First-principles data

Formula; Symmetry; Theory; Theoretical band gap [eV]
PdRh2Te6; C2/m; DFT-HSE06; 0.00
Y2Ni3PtAs4; P-4m2; DFT-HSE06; 0.00